[r2SCAN meta-GGA] am-InGaZnO4, O atom (bonded to 1 In, 1 Ga and 2 Zn; 3.70 Å from the defect) at interstitial H (charge -1; as a hydroxyl; nearest metals Ga at 2.3 Å, Ga at 2.4 Å, Zn at 2.4 Å, In at 2.6 Å and Zn at 2.7 Å) (remark: not checked against measurements; a learned potential made the glass; it may ionize in a larger cell; metals trap two of the electrons, and in HSE06 such forms are almost never as stable as charge +1; includes a lasting rearrangement of the glass; without the cell's charged background, about 0.2 eV higher per unit of positive charge; with the core hole its sign may differ): O 1s binding energy shift in the initial-state approximation, relative to the O mean in the pristine film = -0.82 eV, change in the atom's initial-state O 1s binding energy on introducing the defect = -0.04 eV